Computed values

compound, space group, system, functional, remark, result
Ni2Cu3Rh3, Amm2, -, LDA, doubtful, magnetization M 0.00 μ_B/atom
AuBa2O2Cl, R-3m, -, SevenNet-0 (machine-learned potential), -, Voigt–Reuss–Hill shear modulus 12.03 GPa; VRH Young's modulus 33.10 GPa; C11 75.60 GPa; C12 38.52 GPa; C13 28.73 GPa; C33 61.50 GPa
Cs2Li2TiTe4, P2, -, PBEsol, -, volume 35.4 Å³/atom
WYB4, Pbam, "(010) slab, 5.8 Å film", r2SCAN, -, electron work function 4.28 eV
Zn4Cu2Y3, C2/m, -, r2SCAN+SOC, -, calculated electronic band gap 0.00 eV
CoAg3Ti2Al2, C222, -, PBEsol, -, calculated density 7.276 g/cm3; average nearest-neighbor distance ⟨d_NN⟩ 2.616 Å; unit-cell parameter a 6.036 Å; unit-cell parameter b 6.861 Å; length of lattice vector c 5.866 Å; mean nearest-neighbour (NN) distance of aluminum for a coordination number of 12 2.820 Å
InRh2Mn, P4/mmm, under -1% of biaxial strain in the (001) plane, PBEsol+DMFT, -, largest screened d-shell local moment in the paramagnetic phase 3.890 μ_B; instantaneous d-shell moment (maximum over sites) 4.008 μ_B
Ag2Ga2S3Te, C2, "Sn substituting for Ga, 1 in 8", PBEsol, -, ΔE_sub 1.35 eV
Sr3Ba11, C2/m, -, HSE06, -, electronic DOS in a window of about ±0.4 eV centered on the Fermi energy 1.534 states/eV per atom
FeC6Sn2N6, P-3, "atomically thin sheet, 1 layer", revTPSS, -, calculated lowest direct bandgap 3.907 eV
Ti2Si, P31m, -, HSE06, -, electronic DOS in a window of about ±0.4 eV centered on the Fermi energy 0.433 states/eV per atom
WNb2TaS8, R3m, "Cl dopant on a S site (Cl(S)) (site 5 of 8), 1 in 24", HSEsol, -, electronic DOS in a window of about ±0.4 eV centered on the Fermi energy 0.420 states/eV per atom
La2CoCuC, P4/mmm, -, MS0, -, electronic DOS in a window of about ±0.4 eV centered on the Fermi energy 0.547 states/eV per atom
La2W2O9, P-1, "Bi substituting for W (5-fold site), 1 in 4", PBEsol, -, calculated energy separation between the highest filled and lowest empty states 0.143 eV
CuLuO2, R-3m, "(11-20) slab, 6.8 Å film", AM05, -, ionization energy 4.06 eV
TaAu4, I4/mmm, -, PET-MAD-S 1.6 (machine-learned potential), -, min. optical phonon freq. at Γ (imag. as negative) 41.31 cm⁻¹